DFT results

At the optB88-vdW level, V substituting for Mo (next to 3 S and 3 Se) in W2Mo2S5Se3 in Cm (1 in 4) (remark: doubtful) shows a total spin moment per cell of 0.003 μB and a maximum atom-resolved spin moment of 0.001 μB.

According to SOGGA, Zr substituting for Sc in a sheet of ScSe2 (1 in 12) has a total spin moment per cell of 1 μB and a maximum atom-resolved spin moment of 0.265 μB.

At the r²SCAN level, the neutral titanium vacancy in orthorhombic Zn2TiO4 in Imma (28-atom cell) shows a total spin moment per cell of 4 μB and a maximum atom-resolved spin moment of 0.678 μB.

At the r²SCAN level, Re substituting for Ti in rutile TiO2 in P42/mnm (1 in 16) shows a total spin moment per cell of 3 μB.

At the GGA-PBEsol level, a neutral O interstitial in L10 CoNi in P4/mmm (32-atom cell) (remark: doubtful) shows a total spin moment per cell of 36.68 μB.

According to PBEsol+SOC, gadolinium at the lutetium position in M-fergusonite LuNbO4 (1 in 4) has a total spin moment per cell of 6.954 μB, a maximum atom-resolved spin moment of 6.738 μB and a largest magnitude of the atomic orbital moment μL of 0.015 μB.

According to HSE, Fe substituting for Co in TaNbRu5Co in P4/mmm (1 in 4) (remark: doubtful) has a total spin moment per cell of 8.265 μB.

At the DFT-LDA level, aluminum at the germanium position (site 1 of 5) in monoclinic Sn2Ge6Se7Te in Cm (1 in 12) (remark: doubtful) shows a total spin moment per cell of 0.008 μB and a maximum atom-resolved spin moment of 0.001 μB.

At the vdW-DF-cx level, a neutral chromium-on-cobalt antisite defect in rhombohedral Mg2CrCo3S8 in R-3m (28-atom cell) (remark: not the ground state) shows a total spin moment per cell of 8.998 μB and a maximum atom-resolved spin moment of 2.867 μB.

According to GGA-PBEsol, chromium at the tin position in stannite-type Ag2ZnSnS4 (1 in 4) has a total spin moment per cell of 1.928 μB and a maximum atom-resolved spin moment of 1.918 μB.

At the r²SCAN level, a neutral Rb vacancy in RbNiC2N2Br in I4/mmm (28-atom cell) shows a total spin moment per cell of 3 μB and a maximum atom-resolved spin moment of 1.548 μB.

According to LAK, yttrium at the zirconium position (4-fold site) in orthorhombic ordered Zr0.75Ti0.25O2 in Fmm2 (1 in 6) has a total spin moment per cell of 1 μB and a maximum atom-resolved spin moment of 0.137 μB.

At the GGA-PBEsol level, bismuth at the tellurium position (site 3 of 3) in monoclinic Hg5SSeTe3 in Cm (1 in 9) (remark: doubtful) shows a total spin moment per cell of 0.380 μB and a maximum atom-resolved spin moment of 0.060 μB.

According to r2SCAN+rVV10, molybdenum at the ruthenium position in TiSi2-type RuAl2 (1 in 8) (remark: doubtful: the moment doesn't fit the electron count, so bands are partly filled on this k-mesh) has a total spin moment per cell of 1.175 μB and a maximum atom-resolved spin moment of 0.545 μB.

According to HISS, antimony at the tellurium position in tetragonal NpAsTe in P4/nmm (25% Sb) has a total spin moment per cell of 13.28 μB and a maximum atom-resolved spin moment of 3.689 μB.

At the DD-r2SCANH level, the neutral rubidium vacancy (9-fold site) in orthorhombic Rb2PdSSe in Cmc2_1 (30-atom cell) (remark: doubtful) shows a total spin moment per cell of 0.999 μB.

According to HSE12, a neutral vanadium-on-tellurium antisite defect in monoclinic VPt2Se4Te2 in C2/m (27-atom cell) has a total spin moment per cell of 7.527 μB and a maximum atom-resolved spin moment of 2.108 μB.

At the GGA-PBEsol level, the neutral bromine vacancy (site 1 of 2) in rhombohedral Na2PbMnBr6 in R3 (30-atom cell) shows a total spin moment per cell of 14 μB and a maximum atom-resolved spin moment of 4.436 μB.

At the DFT-LDA level, Co substituting for Nb in LiNbO2 in P63/mmc (25% Co) (remark: doubtful: the cell isn't fully relaxed) shows a total spin moment per cell of 0.000 μB and a maximum atom-resolved spin moment of 0.000 μB.

According to r2SCAN+D3(BJ), Fe substituting for Mo (site 3 of 4) in WMo4S8Se2 in Cm (1 in 12) has a total spin moment per cell of 2 μB and a maximum atom-resolved spin moment of 2.000 μB.

At the vdW-DF2 level, a neutral Li-on-Ta antisite in LiTaCoAl in F-43m (32-atom cell) (remark: doubtful: the moment doesn't fit the electron count, so bands are partly filled on this k-mesh) shows a total spin moment per cell of 2.998 μB and a maximum atom-resolved spin moment of 0.269 μB.

According to DFT-LDA, cobalt at the nickel position in hexagonal Mg5Ni in P-62m (1 in 6) (remark: doubtful) has a total spin moment per cell of 0.548 μB.

According to r²SCAN, titanium at the bismuth position in rhombohedral LaBiAl2O6 in R3 (1 in 4) has a total spin moment per cell of 1 μB and a maximum atom-resolved spin moment of 0.806 μB.

At the GGA-PBEsol level, titanium at the scandium position (site 2 of 2) in rhombohedral YScO3 in R3 (1 in 8) shows a total spin moment per cell of 1 μB and a maximum atom-resolved spin moment of 0.576 μB.